Computed values

formula, space group, case, method, remark, result
tetragonal YCuZn5, #123, -, PBEsol, -, B_0 81 GPa
cubic TiMnCoGe, #216, -, GAM, -, isotropic aggregate V_P 7.025 km/s; transverse sound velocity v_t of the polycrystalline aggregate 4.233 km/s; Debye temperature Θ_D from the average sound velocity 607.9 K
OsSi4P4, P1, -, PBE0+SOC, -, calculated bandgap energy 2.62 eV
monoclinic YAgTe2, #12, -, rSCAN, doubtful: it includes the strain energy of another functional's geometry, ΔE_f -1.08 eV atom⁻¹
orthorhombic MgRuGa, #47, "+2.4% (100) biaxial strain, out-of-plane dimension fixed", PBEsol, -, calculated bandgap energy 0.00 eV
orthorhombic ordered Ba0.75Ca0.25O, #65, at the lattice parameters of Sr3CaO4, B3LYP, -, calculated bandgap energy 2.77 eV
trigonal TiV3C2, #156, -, PBEsol, -, mean atomic volume 11.0 Å3/atom
NiAuCu2, R3m, -, PBEsol+DMFT, -, calculated bandgap energy 0.00 eV